MoP (P6̄m2), free-standing [101̄0] NW (diameter 0.92 nm), 26-atom Mo₁₃P₁₃ repeat unit | PBEsol + non-self-consistent spin-orbit coupling on rescaled r²SCAN geometries (remark: functionals differ widely on its moments) | g(E_F), electronic density of states per atom at the Fermi level 0.672 states/(eV atom)
Ru (P6₃/mmc), randomly distributed C interstitials, 3.1 for every 100 atomic sites of the perfect crystal | LDA on PBEsol geometries | g(E_F), electronic density of states per atom at the Fermi level 0.82 states/(eV atom)
Al (Fm-3m), free-standing 0.45 nm diameter [100] nanowire, 4 atoms per repeat | PBEsol on rescaled r²SCAN geometries (remark: run without spin, though it may be magnetic) | g(E_F), electronic density of states per atom at the Fermi level 0.675 states/(eV atom)
CoAl (Pm3̄m), free-standing (110) slab, 1.2 nm thick,, thickness: 6 atomic layers, adsorbate: Cl (ordered, top side only), coverage: 8.9 atoms/nm² | RPBE on rescaled PBEsol geometries | Fermi-level DOS normalized per conductor atom 0.471 states/(eV atom)
Al₃Sc (Pm3̄m), free-standing [111] NW (diameter 0.61 nm), 12-atom Al₉Sc₃ repeat unit | DFT-r2SCAN (remark: magnetic here, unlike the bulk, perhaps spuriously; functionals differ widely on its moments; another spin state competes) | g(E_F), electronic density of states per atom at the Fermi level 0.277 states/(eV atom)
RhAl (Pm3̄m), free-standing (111) slab, 1.12 nm thick,, 13-layer slab, Al-terminated on both sides | DFT-r2SCAN | g(E_F), electronic density of states per atom at the Fermi level 0.458 states/(eV atom)
Ta2N (P-3m1), randomly placed C atoms on N sites, 6.1 per 100 lattice sites, or 18% of the N sites | LDA on PBEsol geometries | g(E_F), electronic density of states per atom at the Fermi level 0.37 states/(eV atom)
NiAl (Pm3̄m), free-standing (110) slab, 1.21 nm thick,, thickness: 6 atomic layers, adsorbate: Cl (ordered, top side only), coverage: 8.6 atoms/nm² | DFT-r2SCAN | Fermi-level DOS normalized per conductor atom 0.437 states/(eV atom)
TiAl (P4/mmm), free-standing (110) slab, 0.7 nm thick,, 5 atomic monolayers, Al termination top and bottom, 4-atom cell indexing | RPBE on rescaled r²SCAN geometries (remark: functionals differ widely on its moments) | g(E_F), electronic density of states per atom at the Fermi level 1.03 states/(eV atom)
PtSi (Pnma), randomly placed Si atoms on Pt sites, 6.0 per 100 lattice sites, or 12% of the Pt sites | LDA on PBEsol geometries (remark: the perfect host distorts too; many defects may have changed form on relaxing) | g(E_F), electronic density of states per atom at the Fermi level 0.29 states/(eV atom)
CoSi2 (Fm-3m), free-standing 0.6 nm diameter [100] nanowire, 12 atoms per repeat, as Co4Si8 | DFT-r2SCAN (remark: partly reconstructed from the ideal cut; magnetic here, unlike the bulk, perhaps spuriously) | broadened density of states at the Fermi level (E_F in the band gap) 0.0837 states/(eV atom)
Pt (Fm3̄m), free-standing [100] NW (diameter 0.63 nm), 8 atoms/cell | PBEsol + non-self-consistent spin-orbit coupling | g(E_F), electronic density of states per atom at the Fermi level 2.29 states/(eV atom)
Ir (Fm3̄m), free-standing (111) slab, 0.67 nm thick,, thickness: 3 atomic layers, adsorbate: F (ordered, top side only), coverage: 7.8 atoms/nm² | PBEsol + non-self-consistent spin-orbit coupling on rescaled r²SCAN geometries | Fermi-level DOS normalized per conductor atom 1.17 states/(eV atom)
Al₃Zr (I4/mmm), random substitution of zirconium by aluminum, D0₂₃-type, 2.9 in every 100 lattice sites, corresponding to 12% of the zirconium sites | LDA on PBEsol geometries | g(E_F), electronic density of states per atom at the Fermi level 0.30 states/(eV atom)
TiSi₂ (Fddd), free-standing [010] NW (diameter 1.32 nm), a < b < c setting, 81 atoms per wire unit cell, composition Ti₂₇Si₅₄ | DFT-r2SCAN (remark: partly reconstructed from the ideal cut) | g(E_F), electronic density of states per atom at the Fermi level 0.424 states/(eV atom)
RuAl (Pm3̄m), free-standing (110) slab, 2.95 nm thick,, thickness: 14 atomic layers, adsorbate: N (ordered, top side only), coverage: 7.9 atoms/nm² | RPBE on rescaled r²SCAN geometries (remark: functionals differ widely on its moments) | Fermi-level DOS normalized per conductor atom 0.864 states/(eV atom)